{"formula": "Al5InN6", "sg": "P3m1, trigonal", "case": "carbon substituting for nitrogen (site 4 of 6), 16.7% C", "xc": "DFT (r2SCAN)", "remark": "doubtful: the moment doesn't fit the electron count, so bands are partly filled on this k-mesh", "net magnetic moment of the simulation cell (spin only) [μ_B]": 0.781, "highest spin magnetic moment among all atomic sites [μ_B]": 0.387}
{"formula": "NiPdGeSi", "sg": "P2_1/m, monoclinic", "case": "(010) facet, 3.4 Å film", "xc": "DFT (PBEsol)", "⟨dNN⟩ [Å]": 2.253, "distance between the top and bottom atomic planes of the slab [Å]": 3.066, "shortest interatomic distance [Å]": 2.178}
{"formula": "ZnPt3O6", "sg": "Cmmm, orthorhombic", "xc": "DFT (r2SCAN)", "remark": "doubtful: it includes the strain energy of another functional's geometry", "heat of formation [eV/atom]": -0.85}
{"formula": "GaIn5Se6", "case": "2D slab", "xc": "SevenNet-l3i5 (machine-learned potential)", "average in-plane Young's modulus of the sheet [N/m]": 40.53}